When gaseous PH2Ph (name: phenylphosphine) is calculated with ωB97X-D3(BJ), the P–H interatomic distance (central atom to ligand) is 1.420 angstrom, the P–C interatomic distance (central atom to ligand) is 1.835 angstrom, the C–P–H interatomic angle is 98 ° and the θ(H–P–H) is 93 °.